Computed values

Calculations on HfRh (Pm-3m) (r2SCAN structure) with r2SCAN with spin–orbit coupling (remark: the lattice has imaginary phonons at 295 K in one or more functionals) yield a product ρλ of resistivity and mean free path (constant mean free path) of 6.34 ×10⁻¹⁶ Ω m². With LAK, we obtain for cubic BiAuLi₂ (F4̄3m) (r²SCAN geometry) (remark: the lattice has imaginary phonons at 295 K in one or more functionals) a product ρλ of resistivity and mean free path (constant mean free path) of 40.2 ×10⁻¹⁶ Ω m². Calculations on rhombohedral ordered Na₀.₅Li₂.₅Sn₂ (R3m) (r²SCAN geometry) with r2SCAN with spin–orbit coupling yield a product ρλ of resistivity and mean free path (constant mean free path, along a) of 35.7 ×10⁻¹⁶ Ω m², a product ρλ of resistivity and mean free path (constant mean free path, along c) of 37.8 ×10⁻¹⁶ Ω m² and a product ρλ of resistivity and mean free path (constant mean free path, from the conductivity's mean over directions) of 36.4 ×10⁻¹⁶ Ω m². With LAK, we obtain for orthorhombic Rh₂Ta (Pnma) (r2SCAN cell and atomic positions, with c > a > b) a product ρλ of resistivity and mean free path (constant mean free path, along a) of 34.8 ×10⁻¹⁶ Ω m², a product ρλ of resistivity and mean free path (constant mean free path, along b) of 26.0 ×10⁻¹⁶ Ω m², a product ρλ of resistivity and mean free path (constant mean free path, along c) of 18.0 ×10⁻¹⁶ Ω m² and a product ρλ of resistivity and mean free path (constant mean free path, from the conductivity's mean over directions) of 24.5 ×10⁻¹⁶ Ω m². With PBEsol, we obtain for AgCd (Pm-3m) (remark: not checked against measurements; the lattice has imaginary phonons at 295 K in one or more functionals) a product ρλ of resistivity and mean free path (constant mean free path) of 8.91 ×10⁻¹⁶ Ω m². With r2SCAN with spin–orbit coupling, we obtain for anti-NiAs-type rhodium monoboride (remark: not checked against measurements) a product ρλ of resistivity and mean free path (constant mean free path, along a) of 22.6 ×10⁻¹⁶ Ω m², a product ρλ of resistivity and mean free path (constant mean free path, along c) of 13.3 ×10⁻¹⁶ Ω m² and a product ρλ of resistivity and mean free path (constant mean free path, averaged over directions) of 18.4 ×10⁻¹⁶ Ω m². With HSE06, we obtain for tetragonal Pt₁₁Zr₉ (I4/m) (r²SCAN geometry) a product ρλ of resistivity and mean free path (constant mean free path, along a) of 28.7 ×10⁻¹⁶ Ω m², a product ρλ of resistivity and mean free path (constant mean free path, along c) of 23.2 ×10⁻¹⁶ Ω m² and a product ρλ of resistivity and mean free path (constant mean free path, from the conductivity's mean over directions) of 26.6 ×10⁻¹⁶ Ω m². With PBEsol, we obtain for antiperovskite InSc₃C (Pm3̄m) (r²SCAN geometry) (remark: its Fermi surface is small, so slight doping could change this greatly) a product ρλ of resistivity and mean free path (constant mean free path) of 249 ×10⁻¹⁶ Ω m². Calculations on cubic In₂AgNa₃ (Fd3̄m) (r²SCAN geometry) with HSE06 yield a product ρλ of resistivity and mean free path (constant mean free path) of 34.6 ×10⁻¹⁶ Ω m². With PBEsol, we obtain for tetragonal In₄Sr (I4/mmm) (r²SCAN geometry) a product ρλ of resistivity and mean free path (constant mean free path, along a) of 22.0 ×10⁻¹⁶ Ω m², a product ρλ of resistivity and mean free path (constant mean free path, along c) of 50.4 ×10⁻¹⁶ Ω m² and a product ρλ of resistivity and mean free path (constant mean free path, from the conductivity's mean over directions) of 27.1 ×10⁻¹⁶ Ω m². Calculations on hexagonal AuLuSi (P6̄m2) (r²SCAN geometry) with LAK yield a product ρλ of resistivity and mean free path (constant mean free path, along a) of 65.7 ×10⁻¹⁶ Ω m², a product ρλ of resistivity and mean free path (constant mean free path, along c) of 75.1 ×10⁻¹⁶ Ω m² and a product ρλ of resistivity and mean free path (constant mean free path, from the conductivity's mean over directions) of 68.6 ×10⁻¹⁶ Ω m². With PBEsol, we obtain for CrB-type NbB (Cmcm) (r2SCAN structure, axes c < a < b) a product ρλ of resistivity and mean free path (constant mean free path, along a) of 18.7 ×10⁻¹⁶ Ω m², a product ρλ of resistivity and mean free path (constant mean free path, along b) of 12.8 ×10⁻¹⁶ Ω m², a product ρλ of resistivity and mean free path (constant mean free path, along c) of 12.4 ×10⁻¹⁶ Ω m² and a product ρλ of resistivity and mean free path (constant mean free path, from the conductivity's mean over directions) of 14.1 ×10⁻¹⁶ Ω m².